First-principles data

[DFT (LDA)] orthorhombic Al3B5N8 (Pmm2, #25), at 2 GPa: electron band mass = 0.71 m₀
[AM05+U] trigonal Mg2Zn2S3Se (P3m1, #156): electron band mass = 0.21 m₀
[DFT (r2SCAN)] monoclinic WMoS2Se2 (Pm, #6) (remark: doubtful): electron band mass = 0.55 m₀
[PBE+D3(BJ)] trigonal Sn4S5Se3 (P3m1, #156) (remark: doubtful: the gap is so narrow that the bands may be inverted): electron band mass = 0.33 m₀
[DFT-PBEsol] γ-Si3N4 (Fd-3m), at 6 GPa: electron band mass = 0.38 m₀ [observed: Si3N4 (amorphous): electron mass 0.5 m_e (film, approximate value)]
[DFT-PBE] cubic cesium nickel fluoride (Cs2NiF6) (Fm-3m, #225): electron band mass = 5.10 m₀
[PBE+D3(BJ)] Sb2SSeI2, 2D sheet, -3% biaxial strain in its plane: electron band mass = 0.51 m₀
[DFT-PBEsol] tetragonal Zn3S2Se (I-4m2, #119), -1.5% biaxial strain in the (001) plane, other dimensions held: electron band mass = 0.15 m₀
[PBE+D3] trigonal indium gallium sulfide (InGa3S4) (P3m1, #156): electron band mass = 0.18 m₀
[DFT-PBE] MoSSe (P-6m2), -1.5% uniaxial strain along [11-20] (remark: doubtful): electron band mass = 0.54 m₀
[DFT (LDA)] orthorhombic gallium aluminum nitride (GaAlN2) (Pmn21, #31), +1.6% biaxial strain in the (001) plane, other dimensions held: electron band mass = 0.24 m₀
[RPBE] cubic lithium cadmium chloride (Li6CdCl8) (Fm-3m, #225): electron band mass = 0.55 m₀
[PBE+D3(BJ)] tetragonal Al3As2Sb (I-4m2, #119), -0.75% uniaxial strain along [001] (remark: doubtful): electron band mass = 0.15 m₀
[r²SCAN+rVV10] hexagonal gallium sulfide (GaS) (P63mc, #186): electron band mass = 0.48 m₀
[DFT-PBE] tetragonal barium zirconium lead oxide (Ba2ZrPbO6) (P4/mmm, #123): electron band mass = 0.29 m₀
[DFT (LDA)] rhombohedral indium scandium zinc oxide (InScZnO4) (R3m, #160), -1% biaxial strain in the (0001) plane: electron band mass = 0.27 m₀
[DFT (LDA)] orthorhombic GeZrO4 (Cmmm, #65): electron band mass = 0.38 m₀
[PBE+D3(BJ)] trigonal lead cadmium iodide (PbCdI4) (P3m1, #156): electron band mass = 0.51 m₀
[DFT (LDA)] rhombohedral scandium indium oxide (ScInO3) (R32, #155): electron band mass = 0.34 m₀
[PBE+rVV10L] TiSiN2O (Cc) (remark: doubtful): electron band mass = 3.80 m₀
[DFT (r2SCAN)] tetragonal barium zirconium tin oxide (Ba2ZrSnO6) (P4/mmm, #123): electron band mass = 0.32 m₀
[DFT-PBEsol] monoclinic AlScSi2O7 (C2, #5): electron band mass = 1.49 m₀
[DFT-PBEsol] monoclinic Ga2Al2P3As (Pm, #6), +1.2% uniaxial strain along [100]: electron band mass = 0.32 m₀
[DFT-PBEsol] orthorhombic barium phosphide (Ba3P4) (Fdd2, #43) (remark: doubtful): electron band mass = 0.85 m₀
[DFT-PBEsol] orthorhombic strontium hafnium titanium oxide (Sr2HfTiO6) (Amm2, #38), -1.2% uniaxial strain along [100]: electron band mass = 2.31 m₀
[DFT-PBE] monoclinic CdBeSSe (Cm, #8): electron band mass = 0.20 m₀
[DFT-PBE] orthorhombic gallium aluminum phosphide (GaAlP2) (Pmc21, #26), -1.2% uniaxial strain along [001]: electron band mass = 0.32 m₀
[DFT-PBEsol] orthorhombic CsCNSe (Pnma, #62): electron band mass = 0.84 m₀
[DFT-PBEsol] monoclinic NaPSe2 (C2/m, #12): electron band mass = 0.47 m₀
[PBE+D3(BJ)] 1T-HfSe2 (P-3m1) (remark: doubtful: the gap is so narrow that the bands may be inverted): electron band mass = 0.40 m₀
[PW91] tetragonal hafnium zirconium oxide (HfZr3O8) (P-4m2, #115), +1.5% biaxial strain in the (001) plane: electron band mass = 0.85 m₀
[DFT (LDA)] chalcopyrite MgSiP2: electron band mass = 0.35 m₀